DFT results

At the DFT (LDA) level, a vdW heterojunction of 1L MgCl2 on 1L SnS2 with antiparallel AbC-BaC stacking order (site order bottom to top, uppercase = anion, coherently strained layers) (remark: not checked against measurements) shows a total energy relative to the AbC AcB stacking of 0.88 meV per unit cell, an interlayer distance between facing atomic planes of 2.973 Å, a change in electrostatic potential from the bottom vacuum to the top vacuum of 131.6 mV, an interlayer shear mode (SM) frequency for rigid layers of 19.3 1/cm and an interlayer breathing mode frequency in the rigid-layer approximation of 37.9 1/cm.

At the r2SCAN+rVV10 level, HfSSe (S-Hf-Se from the top) on SnS2 in the AbC CbA stacking (site order bottom to top, uppercase = anion, coherently strained layers) (remark: not checked against measurements) shows a total energy relative to the AbC AcB stacking of 65.67 meV per unit cell, an interlayer distance between facing atomic planes of 3.742 Å and a change in electrostatic potential from the bottom vacuum to the top vacuum of -20.2 mV.

At the r2SCAN+rVV10 level, the PtSSe/HfS2 heterobilayer (PtSSe on top, Se-Pt-S from the bottom) with the top layer slid 7/12 of the long cell diagonal from AbC CbA stacking (site labels read bottom to top with capitals for anions, layers strained to one common lattice, AbC AcB stacking at 1/3) (remark: not checked against measurements) shows a total energy relative to the AbC AcB stacking of 20.70 meV per unit cell, an interlayer distance between facing atomic planes of 3.229 Å and a change in electrostatic potential from the bottom vacuum to the top vacuum of -787.5 mV.

According to optB86b-vdW, an anti-aligned CdBr2 bilayer with a lateral offset midway between those of AbC AcB and AbC BaC stacking (bottom-up stacking notation, uppercase anions) (remark: not checked against measurements; sensitive to the choice of valence shells) has a total energy relative to the AbC AcB stacking of 14.13 meV per unit cell and an interlayer distance between facing atomic planes of 3.258 Å.